Simulation summary

potassium hexachloroniobate(V) (KNbCl6) (space group F-43m), biaxial ε∥ = +2.4%, (001) plane / DFT-LDA / wavenumber of the lowest-lying optical phonon at the Brillouin zone centre (negative if imaginary): -37.16 1/cm
ordered Cd0.5Zn0.5O (space group P3m1), biaxial ε∥ = +2.4%, (0001) plane / PET-OMAD-S (machine-learned potential) / wavenumber of the lowest-lying optical phonon at the Brillouin zone centre (negative if imaginary): 70.38 1/cm
Ca2AuAs (space group Fm-3m), biaxial ε∥ = +3%, (110) plane / GGA-PBE / wavenumber of the lowest-lying optical phonon at the Brillouin zone centre (negative if imaginary): 44.57 1/cm
ordered Cd0.5Zn0.5Se0.5Te0.5 (space group Pmm2) / GGA-PBE / wavenumber of the lowest-lying optical phonon at the Brillouin zone centre (negative if imaginary): 45.60 1/cm
RbLiMgF4 (space group P4/mmm) / GGA-PBEsol / wavenumber of the lowest-lying optical phonon at the Brillouin zone centre (negative if imaginary): -58.14 1/cm
SrPbTi2O6 (space group I-42m) / MACE-MPA-0 (machine-learned potential) / wavenumber of the lowest-lying optical phonon at the Brillouin zone centre (negative if imaginary): -154.4 1/cm
FeCoNi (space group Imm2) / PET-OMat-S (machine-learned potential) / wavenumber of the lowest-lying optical phonon at the Brillouin zone centre (negative if imaginary): 144.7 1/cm
Sb3AgSn (space group Cm) / PET-OMat-S (machine-learned potential) / wavenumber of the lowest-lying optical phonon at the Brillouin zone centre (negative if imaginary): -29.20 1/cm
MoTe2, sheet / GGA-PBE / wavenumber of the lowest-lying optical phonon at the Brillouin zone centre (negative if imaginary): 111.5 1/cm
Li2SnN2 (space group P-3m1), +1.5% uniaxial strain along [0001] / GGA-PBEsol / wavenumber of the lowest-lying optical phonon at the Brillouin zone centre (negative if imaginary): 252.0 1/cm / one-third of the trace of the high-frequency dielectric tensor: 6.287 / n∞ (orientational average): 2.507 / birefringence (ne − no): -0.285
Y3In2N5 (space group R-3m) / MACE-MPA-0 (machine-learned potential) / wavenumber of the lowest-lying optical phonon at the Brillouin zone centre (negative if imaginary): 61.55 1/cm
α-titanium nitride bromide (space group Pmmn), -1.5% axial strain in the [001] direction / MACE-MPA-0+D3(BJ) (machine-learned potential) / wavenumber of the lowest-lying optical phonon at the Brillouin zone centre (negative if imaginary): 74.35 1/cm